free pair of neutral cobalt and cadmium atoms, most stable electronic state found within the spin-unrestricted approach; scalar-relativistic r2SCAN (remark: spin-contaminated, so the true ground state's may differ); net number of unpaired spins (0.9 Å apart): 1; net number of unpaired spins (1 Å apart): 1; net number of unpaired spins (1.2 Å apart): 1; net number of unpaired spins (1.5 Å apart): 1; net number of unpaired spins (1.6 Å apart): 1
m-hafnium(IV) oxide, substitutional Ba impurity at the Hf site adjacent to a substitutional N impurity at the O site (BaHf–NO), charge +3, at a 3-fold site of O, C1 symmetry, local vibrational mode: the 2nd highest of 2, mainly a stretch of O-N; PBEsol at r2SCAN's lattice (remark: its lab check passed, but had no case like this); harmonic wavenumber: 1160 cm-1
Pca2_1 ZrO2 (111) slab in vacuum (2 cation layers), c as the polar axis, 1 O²⁻ taken from the negative surface and placed on the positive one per 1×2 cell of area 92 Å², polarity that of the as-cut slab; r2SCAN+rVV10 (remark: not checked against measurements; the film left that phase as it relaxed, and what it became depends on the search); mean bond length in cation layer 1 (counted from the polarization's positive face): 2.110 Å; mean bond length in cation layer 2 (counted from the polarization's positive face): 2.112 Å
zinc-blende ZnSe in F-43m, As on Zn's site, with the pure elements as reservoirs; DFT-HSE06 (remark: not checked against measurements); formation energy with Fermi level in mid gap: 3.13 eV; most stable charge with Fermi level in mid gap: 1 e; formation energy with Fermi level at valence band top (charge +2): 1.76 eV; formation energy with Fermi level at valence band top (charge +1): 1.92 eV; formation energy with Fermi level at valence band top (charge 0): 3.60 eV; formation energy with Fermi level at valence band top (charge -1): 5.78 eV
Cu(111) (clean surface), (cyclopentadienyl)tris(dimethylamido)hafnium adsorbed on a full inhibitor layer of 1-octanethiol (bound by OctSH → C8H17S* + ½ H2; 6.1 per nm²), 1.48 nm² surface unit cell, gas-phase pressure of 10 Pa; transition-state theory on rev-vdW-DF2//r2SCAN+rVV10 (remark: not checked against measurements; with estimated vibrations); log10 of the equilibrium fractional coverage by the intact molecule, ignoring reactions (250 °C): -11.7
L12-Al3Sc(111)/O (8.1 nm⁻²)/L12-Al3Sc(111) stack, stacking from bottom to top, close-packed rows parallel, leads aligned; DFT-r2SCAN (remark: an idealized interface; a lower structure may exist); net Bader charge per area of the O: -14.6 e/nm²
3C-SiC (F-43m) with Te on 6.25% of the Si sites (3.0×10²¹ cm⁻³), periodic array of neutral dopants, at the undoped r2SCAN lattice; DFT-r2SCAN (remark: the same calculation in HSE06 missed its lab check); change from spin-orbit coupling in the optical effective mass (undoped host with as many electrons in rigid bands): 0.0 %
Cl-terminated Si(100)-(2×1) (initially one Cl per dimer atom) with 5.1 Cl atoms per nm² replaced by F, recoil ejection of SiF from the surface, 1.18 nm² cell, 0 K, one simulation of a 8.482 eV kick along the outward normal to the whole SiF unit, which is anchored by 3 Si-Si bonds and whose Si sits 1.93 Å below the top atom; r2SCAN molecular dynamics; gain in potential energy (at 103.2 fs): 6.47 eV; gain in potential energy (at 126.07 fs): 6.68 eV; gain in potential energy (at 155.49 fs): 6.78 eV
Co(CO)3(NO) adsorbed on β-Si3N4(0001) with 6.0 NH2 and 6.0 NH per nm², coverage 0.67 per nm², intact; r2SCAN+rVV10; shortest nonbonded distance from adsorbate O to surface H: 2.46 Å
Mg-Zr co-doped wurtzite AlN with 8.33% Mg and 8.33% Zr on the cation sites, single-domain (0001) epitaxial film, -1% biaxial strain, alloy modeled by one Al40Mg4Zr4N48 SQS; r2SCAN+rVV10 (remark: not checked against measurements); elastic constant C11: 368 GPa; elastic constant C12: 154 GPa; elastic constant C13: 118 GPa; elastic constant C33: 331 GPa; elastic constant C44: 102 GPa
gaseous Mo(EtCp)⁺, rearranged, cation of: (ethylcyclopentadienyl)molybdenum; ωB97M-V//ωB97X-D3(BJ); ground-state spin multiplicity: 3
a-InGaZnO4 (cooling rate 3 K/ps), O atom (bonded to 1 In, 1 Ga and 1 Zn; to 1 In, 1 Ga and 2 Zn without the defect; 2.71 Å from the defect) at an O vacancy (charge +2; the missing O was bonded to 1 In, 2 Ga and 1 Zn; nearest metals In at 2.2 Å, Zn at 2.4 Å, Ga at 2.5 Å, Ga at 2.8 Å and In at 3.1 Å); HSE06 on r2SCAN geometries (remark: such values missed their lab check; a learned potential made the glass); quadrupole coupling C_Q of ¹⁷O: 4.59 MHz